- Zr2Ti2MoCu (P4/nmm): r2SCAN (remark: the magnetic order is undecided) maximum local magnetic moment 0.26 μB, magnetization 0.05 T, magnitude of the spin polarization at the Fermi level 7 %, energy advantage of parallel spin alignment over the best alternative arrangement 1 meV per magnetic atom